Calculated properties

Si(111) with a full layer of Br, one on each top Si atom, etch step (*Si)2SiBr2 → the surface without it + SiBr2(g) (SiBr2 leaving; once the site has reacted with 1 HBr), surface area of 1.15 nm² per cell by r2SCAN+rVV10 (remark: includes the strain of a crowded layer; other bonds change too) → ZPE(TS) − ZPE(IS) -0.06 eV, ZPE correction to the reaction energy with products fully separated -0.10 eV
OH-terminated α-cristobalite SiO2(101), 4.9 single SiOH/nm², reaction O-AlMe(OiPr)* + H2O → O-Al(OH)(OiPr)* + CH4 (co-reactant's ligand exchange; following O-H* + AlMe2(OiPr) → O-AlMe(OiPr)* + CH4; the grafted Al is bonded to one O and one OH of the surface), A = 1.63 nm² per surface cell by r2SCAN+rVV10 → ZPE shift of the forward reaction barrier, from the adsorbed state -0.11 eV, ΔZPE of the transition state relative to the separated reactants -0.01 eV, ΔE_ZPE of adsorption, prior to reaction 0.10 eV, zero-point energy correction to the reaction energy from the separated reactants to the separated products 0.04 eV